| compound | system | functional | remark | result |
|---|---|---|---|---|
| H/Si(100)-(2×1) with H-Si-Si-H dimers | etch step (*Si)2(*SiH)SiH + HCl(g) → (*Si)(*SiH)SiHCl + *SiH (HCl breaking the Si-Si back bond; biaxially strained by +2%), supercell cross-section 1.23 nm² | r²SCAN+rVV10 | not checked against measurements | reactant adsorption energy (negative if bound) -0.20 eV; E(product) − E(separated reactants) -0.32 eV |
| α-cristobalite SiO2(101) surface with a single-silanol density of 4.9 nm⁻² | reaction O-H* + VO(OiPr)3 → O-VO(OiPr)2* + iPrOH (first ligand exchange), periodic surface cell, 1.63 nm² | RPBE//r²SCAN+rVV10 | not checked against measurements | adsorption energy before reaction (negative if bound) 0.33 eV; reaction energy with both reactants and products at infinite separation -0.01 eV; energy change from the separated reactants to the separated products, at the energetically preferred site found -0.03 eV; energy of reaction from isolated reactants to adsorbed products, before any product desorbs 0.79 eV; desorption energy of the volatile product -0.80 eV |